First-principles data

Calculations on antimony incorporated on the silicon sublattice (next to 5 Si, 4 Ta and 1 W) in monoclinic WTaSi4 (C2/m) (1 out of 24) with r2SCAN+SOC yield a substitution energy of 1.77 eV.
Calculations on Al substituting for Ga (site 3 of 5) in In3Ga5TeSe7 (P3m1) (1 in 15) with HSE06+D3(BJ) (remark: doubtful: it includes the strain energy of another functional's geometry) yield a substitution energy of -0.28 eV.
Calculations on zinc incorporated on the copper sublattice in cubic SnCuSb (F-43m) (1 out of 8) with PET-OMat-S+D3(BJ) (machine-learned potential) yield a substitution energy of 0.24 eV.
Calculations on cobalt incorporated on the zirconium sublattice in AlB2-type zirconium boride (1 out of 8) with mBEEF (remark: doubtful: it includes the strain energy of another functional's geometry) yield a substitution energy of 4.29 eV.